Calculated properties

| Crystal | Case | Method | Result |
|---|---|---|---|
| gaseous SbCl⁺ | doublet, cation of: antimony monochloride | ωB97X-D3(BJ) | Sb-Cl distance 2.222 Å |
| gaseous SbCl2 | name: antimony dichloride | ωB97X-D3(BJ) | Sb-Cl distance (center to ligand) 2.324 Å; Cl-Sb-Cl angle 98 degrees |